Computed values

[optB86b-vdW] Mg3HgSe4 (P-43m): hole effective mass (harmonic mean over directions) = 0.360 mₑ, Hill-averaged shear modulus GH = 14.50 GPa, Young's modulus E in the Hill approximation = 39.46 GPa, stiffness matrix element C11 = 57.90 GPa, stiffness matrix element C12 = 41.69 GPa